First-principles data

We ran DD-r2SCAN on a H–Ta defect pair (H_{i}–Ta_{Hf}) in monoclinic HfO2 (P2_1/c) (total spin moment of 1 μB in the +1 charge state and 0 μB in the 0 charge state, with a metastable structure in the +1 charge state) (remark: one charge is never the lowest (negative U); a lower electronic state was found; such values missed their lab check) and found that its vertical photoionization energy (electron release from charge 0) is 5.45 eV.